First-principles data

| Crystal | Case | Method | Remark | (-1/-2) charge transition level above the VBM of 4H-SiC [eV] | Thermodynamic charge-transition level ε(-1/-2) below the conduction-band minimum of 4H-SiC [eV] | Defect level (-1/-2) above EV of a-SiO2 [eV] | CTL (-1/-2) depth below the a-SiO2 CBM [eV] |
|---|---|---|---|---|---|---|---|
| V_C near the interface of SiO2 on the polar faces of 4H-SiC, model 3 | 3.8 Å into the 4H-SiC from interface 1, the Si face, (0001), of 4H-SiC against SiO2, at a site bonded to 4 Si | HSE | one site in one model; this method missed its lab check | 2.73 | 0.40 | 5.20 | 2.27 |